Simulation summary

r2SCAN meta-GGA predicts that Cu-site Sn at the symmetric tilt grain boundary with (101) boundary plane and [010] tilt axis in θ-CuAl2 (on a Cu site at a distance of 2.0 Å from the grain boundary plane, 1 solute atom per 0.92 nm² of boundary) (remark: not checked against measurements; a lower structure of the clean boundary exists) has an E_seg vs. substitutional solute in bulk CuAl2 (E_seg < 0: segregation favored) of -0.28 eV. r2SCAN meta-GGA gives Si substituting for Al at the coincidence interface of Al-terminated θ-CuAl2(001) with O-terminated α-quartz SiO2(0001) (solute occupying an Al site 3.6 Å from the interface plane, one per 1.08 nm², surface cells matched 3:5, rotated by 15°, SiO2 strained 3.5% and -0.4%) (remark: not checked against measurements; an idealized interface, with no sites tried inside the SiO2; the partner has distorted) an E_seg vs. substitutional solute in bulk CuAl2 (E_seg < 0: segregation favored) of -0.06 eV. DFT (PBEsol) predicts that Cu substituting for Al at the metastable form of the coincidence interface of Al-terminated θ-CuAl2(001) with N-terminated WC-type TaN(0001) (one antisite atom per 1.08 nm², 3:15 coincidence of surface cells, 15° rotation, TaN strained by 0.1% and -3.7%) (remark: not checked against measurements; an idealized interface, with no sites tried inside the TaN; the clean interface may be only metastable; a lower structure may exist) has a ΔE_seg for the lowest-energy segregation site, bulk CuAl2 substitutional reference (negative = attractive) of -0.82 eV. r2SCAN meta-GGA gives S substituting for Al at the coincidence interface of Al-terminated θ-CuAl2(001) with Ti(0001) (Al site, d = 0.2 Å from interface, 1.08 nm²/solute atom, surface cells 3:15, twist θ = 15°, ε(Ti) = 0.1% and -3.6%) (remark: not checked against measurements; an idealized interface, with no sites tried inside the Ti; the partner has distorted; a lower, rearranged form isn't counted; the host has moments that may be an artifact; the interface was relaxed in a higher electronic state) an E_seg vs. substitutional solute in bulk CuAl2 (E_seg < 0: segregation favored) of -1.34 eV.